adsorbed CCC on Ir(111)
functional: RPBE//rev-vdW-DF2
remark: the same calculation in rev-vdW-DF2 missed its lab check
formation energy (against CH4(g) and H2(g)): 6.49 eV

CHCHCHCHCH* on Si-terminated NiSi2(111)
functional: r²SCAN+rVV10//rev-vdW-DF2
remark: the same calculation in rev-vdW-DF2 missed its lab check
formation energy (against CH4(g) and H2(g)): 6.15 eV

adsorbed CCHCHC on Ru(10-15)
functional: optB88-vdW//rev-vdW-DF2
remark: the same calculation in rev-vdW-DF2 missed its lab check
formation energy (against CH4(g) and H2(g)): 3.35 eV

substitutional fluorine impurity (F_O) in amorphous In-Ga-Zn-O of composition In:Ga:Zn = 2:1:3, at an O site originally bonded to Ga at 1.84 Å, Zn at 2.00 Å, Ga at 2.15 Å, In at 2.18 Å, Fermi level at the conduction band minimum, against ½F2 and ½O2
functional: HISS
remark: a learned potential made the glass; not checked against measurements; one site in one model
formation energy (charge +1): -0.29 eV
formation energy (charge -1): 0.30 eV

surface-bound SiHN(CH3)2 on IrSi (011) in the b < a < c axis setting, Si-terminated
functional: optB88-vdW//rev-vdW-DF2
remark: the same calculation in rev-vdW-DF2 missed its lab check
formation energy (against CH4(g), NH3(g), SiH4(g) and H2(g)): -0.81 eV

one absorbed water molecule (undissociated or split into a hydroxyl pair) in amorphous InGaZnO4 prepared at a cooling rate of 3 K/ps, at a site beside a void where it rests at charge 0 as two hydroxyls, with O bonded to Ga at 1.92 Å, Zn at 1.96 Å, and O bonded to Ga at 1.92 Å, Zn at 2.06 Å, In at 2.28 Å, Fermi level at the conduction band minimum, against water vapour
functional: HISS
remark: a learned potential made the glass; not checked against measurements, and a related check on crystals missed; without dispersion; one site in one model
formation energy (charge 0): -1.72 eV

Hf(NH2)(HF)F on the Hf/N-terminated (100) surface of HfN
functional: RPBE//rev-vdW-DF2
remark: the same calculation in rev-vdW-DF2 missed its lab check; the program warned about an electronic state; some starts fell apart, so it may be short-lived
formation energy (against Hf(s), HF(g), NH3(g) and H2(g)): -2.74 eV

adsorbed SiI3 on Cu(111)
functional: RPBE//rev-vdW-DF2
remark: the same calculation in rev-vdW-DF2 missed its lab check; some starts fell apart, so it may be short-lived
formation energy (against HI(g), SiH4(g) and H2(g)): -2.04 eV